At the r2SCAN0 level, Rb2KTcO4 (I-4, #82) (at 10 GPa) shows a theoretical smallest direct gap of 3.810 eV. According to DFT (r2SCAN), Pt2CuIn (I4/mmm) has a resistivity times mean free path, ρλ (in the basal plane) of 12.52 10⁻¹⁶ Ω m² and a resistivity times mean free path, ρλ (along c) of 8.051 10⁻¹⁶ Ω m².